DFT results

formula	symmetry	case	method	remark	result	experiment
RhPO5	C2/c	neutral Rh vacancy, 28-atom cell	DFT-HSE06	-	density of states within about 0.4 eV of the Fermi energy 0.029 states/eV per atom; spin polarization around the Fermi energy -97.61 %; net spin magnetic moment per cell 3 μB; largest local spin magnetic moment μ<sub>spin</sub> 1.070 μB	-
Li<sub>4</sub>Cd<sub>2</sub>Si<sub>2</sub>SeS<sub>5</sub>Te<sub>2</sub>	P1, No. 1	-	DFT-r2SCAN	-	directionally averaged hole effective mass (harmonic mean) 0.975 m_e	-
Bi<sub>5</sub>SbS<sub>3</sub>Te<sub>6</sub>	-	neutral sulfur vacancy (V<sub>S</sub>) (site 1 of 3) in a sheet, 30-atom cell	r²SCAN+D3(BJ)-ATM	doubtful: the cells may differ in a second way, such as a distortion that only some of them made, so their differences needn't come from the stated change	ionisation energy 5.03 eV	-
Sc<sub>4</sub>RhNi<sub>2</sub>	R-3m, No. 166	-	DFT-r2SCAN	-	density of states within about 0.4 eV of the Fermi energy 0.583 states/eV per atom	-
InSnSb	P6<sub>3</sub>mc, No. 186	-	DFT-PBEsol	without LO-TO splitting	ω<sub>max</sub>(Γ) 133 cm-1	-
Ag<sub>4</sub>Cu<sub>3</sub>	I4/mmm, No. 139	-	PET-MAD-S 1.6 (machine-learned potential)	-	E<sub>form</sub> 0.05 eV atom⁻¹	-
Ba<sub>4</sub>Ru<sub>4</sub>AsP<sub>3</sub>	I4mm, No. 107	-	BEEF-vdW	doubtful: it includes the strain energy of another functional's geometry	E<sub>form</sub> -0.80 eV atom⁻¹	-
Ba<sub>6</sub>HfO<sub>8</sub>	Fm-3m, No. 225	neutral oxygen vacancy (V<sub>O</sub>) (6-fold site), 30-atom cell	DFT-r2SCAN	doubtful: the moment doesn't fit the electron count, so bands are partly filled on this k-mesh	net spin magnetic moment per cell 0.792 μB; largest local spin magnetic moment μ<sub>spin</sub> 0.032 μB	-
Mg<sub>5</sub>STe<sub>4</sub>	Imm2, No. 44	-	PET-MAD-S 1.6 (machine-learned potential)	-	E<sub>form</sub> -1.18 eV atom⁻¹	-
Mg<sub>6</sub>ZnIn<sub>2</sub>	P-62m, No. 189	neutral indium vacancy (V<sub>In</sub>), 27-atom cell	TM	-	density of states within about 0.4 eV of the Fermi energy 0.389 states/eV per atom	-
NbRuGe	P-6m2	(11-20) surface, 10.6 Å film	r²SCAN+D3(BJ)+SOC	-	density of states within about 0.2 eV of the Fermi energy 0.721 states/eV per atom	-
Mg<sub>2</sub>Pd<sub>3</sub>Sn<sub>2</sub>	R3m, No. 160	neutral tin vacancy (V<sub>Sn</sub>) (11-fold site), 28-atom cell, from the pure elements	LAK	doubtful: it includes the strain energy of another functional's geometry	ΔE<sub>f</sub> 1.44 eV	-
BaZrO<sub>3</sub>	Imma, No. 74	-	r²SCAN+rVV10	-	theoretical E<sub>gap</sub> 3.82 eV	BaZrO3 (cubic perovskite, Pm-3m): band gap = 5.3 eV
VAlO<sub>3</sub>	P2<sub>1</sub>/m, No. 11	(100) surface, 9.8 Å film	r²SCAN+D3(BJ)	not the ground state	specific surface energy 1.82 J/m2	-
Ti3NbN	Pm-3m	neutral N vacancy, 35-atom cell, from the pure elements	DFT-r2SCAN	-	ΔE<sub>f</sub> 4.50 eV	-
Mg<sub>4</sub>CdTe<sub>5</sub>	R3m, No. 160	-	DFT-PBEsol	-	bulk elastic modulus 37 GPa	-